formula & symmetry & case & functional & calculated band gap [eV] \\
\hline
trigonal RbCdBiI$_{6}$ & P312 & at 4.5 GPa & DFT-HSE06 & 3.28 \\
tetragonal PdPtS$_{2}$ & I4$_{1}$22 & - & DFT-HSE06 & 1.20 \\
KRhF6 & R-3 & at 5 GPa & DFT-HSE06 & 1.83 \\
trigonal HfTi$_{2}$ZrN$_{4}$ & P3m1 & on the lattice of HfTi2MoN4 & HISS & 0.00 \\
Hg6S3SeTe2 & P3m1 & - & r2SCAN+rVV10 & 0.00 \\
hexagonal RbBeP & P-6m2 & on the lattice of RbBeAs & DFT-HSE06 & 1.76 \\
monoclinic Cu$_{3}$Si$_{2}$ & C2/m & - & DFT-HSE06 & 0.00 \\
Cs4AuCuAs2 & C2/m & +0.75% uniaxial strain along [100] & DFT-HSE06 & 1.60 \\
Ge3Se4O2 & P1 & -1.2% biaxial strain in the (010) plane & DFT-HSE06 & 2.27 \\
monoclinic Na$_{2}$Pb$_{2}$S$_{3}$ & C2/m & -0.75% uniaxial strain along [001] & DFT-r2SCAN & 1.48 \\
monoclinic MgP$_{4}$ & P2$_{1}$/c & at 7.5 GPa & DFT-r2SCAN & 0.47 \\
orthorhombic AlTaO$_{4}$ & Cmmm & - & SG4 & 1.87 \\